Calculations on a surface O atom (bonded to 2 Hf, and to Si of the adsorbate; 2.3 Å below the adsorbate-free surface's top heavy atom) beside reacted SiCl4 (split into Cl3Si (on O) and Cl (on Hf)) on a-HfO2 (6.7 F/nm²) (coverage 0.84 per nm²) with r²SCAN+rVV10 (remark: one small patch, and a learned potential made the glass; the surface is metastable, as it has a lower form; other products may be lower) yield a shortest bond length O-Hf of 2.23 Å, a longest bond length O-Hf of 2.36 Å and a bond length O-Si (to the adsorbate) of 1.64 Å.